[r²SCAN+U] VIn3O6 (111) (Ia-3, #206), on: cation: CO adsorption energy (ΔE_ads) at a cationic metal or metalloid center = -0.53 eV
[DFT (r2SCAN)] corundum-type Ta2Mg4O9 (10-12) (P-3c1, #165), on: cation: CO adsorption energy (ΔE_ads) at a cationic metal or metalloid center = -0.45 eV, H2O adsorption energy (ΔE_ads) at a cationic metal or metalloid center = -1.22 eV, relative energy of adsorption ΔEad(CO) − ΔEad(H2O) at a surface metal or metalloid ion = 0.77 eV
[r²SCAN+U] ScV2O6 (Cm), (010) surface: CO adsorption energy (ΔE_ads) at a cationic metal or metalloid center = -0.45 eV
[r²SCAN+U] Mg3MoO6 (R3), (11-20) surface: CO adsorption energy (ΔE_ads) at a cationic metal or metalloid center = -0.38 eV